Calculated properties

Compound; System; Method; Rh–O nearest-neighbour bond length for charge 0 [Å]; Rh displacement from the ideal lattice site, charge state 0 [Å]; Rh–O nearest-neighbour bond length for charge -1 [Å]; Rh displacement from the ideal lattice site, charge state -1 [Å]; Rh–O nearest-neighbour bond length for charge -2 [Å]; Rh displacement from the ideal lattice site, charge state -2 [Å]
m-ZrO2; rhodium-for-zirconium substitution; DD-RSH-CAM; 1.90; 0.26; 1.96; 0.31; 2.01; 0.34